1. V5Ni [Cmmm]: r2SCAN meta-GGA density of states within about 0.2 eV of the Fermi level 1.083 states/eV per atom
2. Cs2MgCl4 [I4/mmm]: r2SCAN meta-GGA energy of formation -2.3 eV per atom